Calculated properties

| compound | space group | functional | remark | mixing enthalpy with respect to Pmc21 TiVO4 and Pmc21 HfVO4 [meV/atom] |
|---|---|---|---|---|
| monoclinic ordered Hf0.5Ti0.5VO4 | Pm, monoclinic | LAK | doubtful: it includes the strain energy of another functional's geometry | -1.987 |